DFT results

[GW (G0W0@r2SCAN)] rock-salt barium selenide: calculated band gap E_g = 3.30 eV; vs experiment: band gap 3.7 eV